We ran Boltzmann equation in PET-MAD, on a structure that the potential relaxed and DFT didn't on LiPtAsO5 in P-1 (temperature: 300) and found that its share of the lattice thermal conductivity that is tunnelling between modes at 300 K by the Boltzmann equation in a learned potential is 1.03 %, its share of the heat-carrying phonons' scattering that is by four-phonon collisions at 300 K by the Boltzmann equation in a learned potential is 3.4 %, its free path beyond which half of the heat is carried at 300 K by the Boltzmann equation in a learned potential is 96.4 nm, its lattice thermal conductivity along a at 300 K by the Boltzmann equation in a learned potential is 44.18 W/(m K), its lattice thermal conductivity along b at 300 K by the Boltzmann equation in a learned potential is 29.40 W/(m K) and its lattice thermal conductivity along c at 300 K by the Boltzmann equation in a learned potential is 20.55 W/(m K).
When K2NaNi3O6 in P-1 (temperature: 300) is calculated with Boltzmann equation in PET-OMat, on a structure that the potential relaxed and DFT didn't, the share of the lattice thermal conductivity that is tunnelling between modes at 300 K by the Boltzmann equation in a learned potential is 29.00 %, the share of the heat-carrying phonons' scattering that is by four-phonon collisions at 300 K by the Boltzmann equation in a learned potential is 15.0 %, the free path beyond which half of the heat is carried at 300 K by the Boltzmann equation in a learned potential is 5.2 nm, the lattice thermal conductivity along a at 300 K by the Boltzmann equation in a learned potential is 1.06 W/(m K), the lattice thermal conductivity along b at 300 K by the Boltzmann equation in a learned potential is 0.96 W/(m K) and the lattice thermal conductivity along c at 300 K by the Boltzmann equation in a learned potential is 4.65 W/(m K).
We ran Boltzmann equation in PET-OMat, on a structure that the potential relaxed and DFT didn't on NaNpSbO6 in P312 (temperature: 300) and found that its share of the lattice thermal conductivity that is tunnelling between modes at 300 K by the Boltzmann equation in a learned potential is 6.00 %, its share of the heat-carrying phonons' scattering that is by four-phonon collisions at 300 K by the Boltzmann equation in a learned potential is 9.0 %, its free path beyond which half of the heat is carried at 300 K by the Boltzmann equation in a learned potential is 20.5 nm, its lattice thermal conductivity along a at 300 K by the Boltzmann equation in a learned potential is 6.24 W/(m K), its lattice thermal conductivity along b at 300 K by the Boltzmann equation in a learned potential is 6.24 W/(m K) and its lattice thermal conductivity along c at 300 K by the Boltzmann equation in a learned potential is 1.05 W/(m K).
We ran Boltzmann equation in PET-OMat, on a structure that the potential relaxed and DFT didn't on ZnFe2O3 in I-4m2 (temperature: 300) and found that its share of the lattice thermal conductivity that is tunnelling between modes at 300 K by the Boltzmann equation in a learned potential is 2.55 %, its share of the heat-carrying phonons' scattering that is by four-phonon collisions at 300 K by the Boltzmann equation in a learned potential is 9.0 %, its free path beyond which half of the heat is carried at 300 K by the Boltzmann equation in a learned potential is 30.2 nm, its lattice thermal conductivity along a at 300 K by the Boltzmann equation in a learned potential is 20.75 W/(m K), its lattice thermal conductivity along b at 300 K by the Boltzmann equation in a learned potential is 20.75 W/(m K) and its lattice thermal conductivity along c at 300 K by the Boltzmann equation in a learned potential is 7.90 W/(m K).
We ran Boltzmann equation in PET-MAD, on a structure that the potential relaxed and DFT didn't on LaY3Rh4Te4 in P-43m (temperature: 300) and found that its share of the lattice thermal conductivity that is tunnelling between modes at 300 K by the Boltzmann equation in a learned potential is 8.37 %, its share of the heat-carrying phonons' scattering that is by four-phonon collisions at 300 K by the Boltzmann equation in a learned potential is 7.2 %, its free path beyond which half of the heat is carried at 300 K by the Boltzmann equation in a learned potential is 16.8 nm, its lattice thermal conductivity along a at 300 K by the Boltzmann equation in a learned potential is 3.02 W/(m K), its lattice thermal conductivity along b at 300 K by the Boltzmann equation in a learned potential is 3.02 W/(m K) and its lattice thermal conductivity along c at 300 K by the Boltzmann equation in a learned potential is 3.02 W/(m K).
We ran Boltzmann equation in PET-MAD, on a structure that the potential relaxed and DFT didn't on orthorhombic Sr2ScGaO5 (temperature: 300) and found that its share of the lattice thermal conductivity that is tunnelling between modes at 300 K by the Boltzmann equation in a learned potential is 20.51 %, its share of the heat-carrying phonons' scattering that is by four-phonon collisions at 300 K by the Boltzmann equation in a learned potential is 9.7 %, its free path beyond which half of the heat is carried at 300 K by the Boltzmann equation in a learned potential is 16.9 nm, its lattice thermal conductivity along a at 300 K by the Boltzmann equation in a learned potential is 2.59 W/(m K), its lattice thermal conductivity along b at 300 K by the Boltzmann equation in a learned potential is 2.93 W/(m K) and its lattice thermal conductivity along c at 300 K by the Boltzmann equation in a learned potential is 2.96 W/(m K).
When Be2Ge5N8 in Pnma (temperature: 300) is calculated with Boltzmann equation in PET-MAD, on a structure that the potential relaxed and DFT didn't, the share of the lattice thermal conductivity that is tunnelling between modes at 300 K by the Boltzmann equation in a learned potential is 0.53 %, the share of the heat-carrying phonons' scattering that is by four-phonon collisions at 300 K by the Boltzmann equation in a learned potential is 1.3 %, the free path beyond which half of the heat is carried at 300 K by the Boltzmann equation in a learned potential is 155.9 nm, the lattice thermal conductivity along a at 300 K by the Boltzmann equation in a learned potential is 48.96 W/(m K), the lattice thermal conductivity along b at 300 K by the Boltzmann equation in a learned potential is 42.27 W/(m K) and the lattice thermal conductivity along c at 300 K by the Boltzmann equation in a learned potential is 30.28 W/(m K).
When MgZnTeSe in R3m (temperature: 300) is calculated with Boltzmann equation in PET-MAD, on a structure that the potential relaxed and DFT didn't, the share of the lattice thermal conductivity that is tunnelling between modes at 300 K by the Boltzmann equation in a learned potential is 0.46 %, the share of the heat-carrying phonons' scattering that is by four-phonon collisions at 300 K by the Boltzmann equation in a learned potential is 16.5 %, the free path beyond which half of the heat is carried at 300 K by the Boltzmann equation in a learned potential is 129.0 nm, the lattice thermal conductivity along a at 300 K by the Boltzmann equation in a learned potential is 16.32 W/(m K), the lattice thermal conductivity along b at 300 K by the Boltzmann equation in a learned potential is 16.32 W/(m K) and the lattice thermal conductivity along c at 300 K by the Boltzmann equation in a learned potential is 12.67 W/(m K).